First-principles data

Task: estimate the r2SCAN result for PbGeSn$_{2}$Se$_{3}$Te in Amm2, #38.
Answer: harmonic average of the effective mass of holes over crystal directions 0.214 mₑ

Q: What does r2SCAN give for CaZrNb2O8 in I-4m2?
A: The harmonic average of the effective mass of holes over crystal directions is 1.653 mₑ, the Voigt–Reuss–Hill shear modulus is 41.99 GPa, the polycrystalline Young's modulus (Hill) is 114.8 GPa, the single-crystal elastic constant C11 is 247.1 GPa, the single-crystal elastic constant C12 is 71.88 GPa and the single-crystal elastic constant C13 is 91.55 GPa.

Task: estimate the AK13 result for Ca$_{6}$HfSe$_{8}$ in Fm$\bar{3}$m, #225.
Answer: harmonic average of the effective mass of holes over crystal directions 0.764 mₑ

Q: What does PBEsol give for HfZrTi6Pd8In4Sb4 in C2?
A: The harmonic average of the effective mass of holes over crystal directions is 0.881 mₑ and the mixing energy relative to ZrTi$_{3}$Pd$_{4}$In$_{2}$Sb$_{2}$ and HfTi$_{3}$Pd$_{4}$In$_{2}$Sb$_{2}$ in the C2 structure is 0.005 meV atom⁻¹.

Task: estimate the r2SCAN+D3(BJ)-ATM result for TiSi$_{3}$C$_{4}$ in Cm, #8.
Answer: harmonic average of the effective mass of holes over crystal directions 1.174 mₑ

Task: estimate the PBEsol result for Ti2FePtSb2 in I-42d (remark: doubtful).
Answer: harmonic average of the effective mass of holes over crystal directions 0.678 mₑ

Task: estimate the MS-PBEl result for K$_{3}$NbO$_{2}$S$_{2}$ in Fmm2, #42.
Answer: harmonic average of the effective mass of holes over crystal directions 2.347 mₑ

Q: What does LDA give for Cr$_{2}$Ag$_{2}$SbS$_{6}$ in C2/m, #12 (remark: doubtful: the gap is so narrow that the bands may be inverted)?
A: The harmonic average of the effective mass of holes over crystal directions is 0.797 mₑ.

Q: What does TM give for RbMgRhCl6 in P312 (remark: doubtful)?
A: The harmonic average of the effective mass of holes over crystal directions is 5.108 mₑ.

Task: estimate the HISS+SOC result for a two-dimensional crystal of BiSF in Pnma, #62 (2 layers) (remark: doubtful).
Answer: harmonic average of the effective mass of holes over crystal directions 2.057 mₑ

Task: estimate the r2SCAN result for La2YIn3Se5S in P1.
Answer: harmonic average of the effective mass of holes over crystal directions 0.310 mₑ and mixing energy relative to La$_{2}$YIn$_{3}$S$_{6}$ and La$_{2}$YIn$_{3}$Se$_{6}$ in the C2/m structure -1.153 meV atom⁻¹

Q: What does r2SCAN give for Ba3ScAlO6 in Cmcm?
A: The harmonic average of the effective mass of holes over crystal directions is 1.353 mₑ and the mixing energy relative to Ba$_{3}$Al$_{2}$O$_{6}$ and Ba$_{3}$Sc$_{2}$O$_{6}$ in the I4/mmm structure is -17.23 meV atom⁻¹.

Task: estimate the r2SCAN result for Sb$_{4}$O$_{7}$ in P$\bar{1}$, #2.
Answer: harmonic average of the effective mass of holes over crystal directions 1.698 mₑ and 50th-percentile optical transition energy 6.852 eV

Q: What does TM give for Ba4Sr3CaTe8 in R-3m?
A: The harmonic average of the effective mass of holes over crystal directions is 0.423 mₑ.

Q: What does PBEsol give for MgHg$_{2}$Zn$_{2}$Te$_{5}$ in Imm2, #44?
A: The harmonic average of the effective mass of holes over crystal directions is 0.117 mₑ, the Voigt–Reuss–Hill shear modulus is 16.27 GPa, the polycrystalline Young's modulus (Hill) is 43.42 GPa, the ν$_{H}$ is 0.334 and the isotropic aggregate V$_{P}$ is 3.222 km s⁻¹.

Task: estimate the EV93 result for MgHg2Se3 in Imm2.
Answer: harmonic average of the effective mass of holes over crystal directions 0.210 mₑ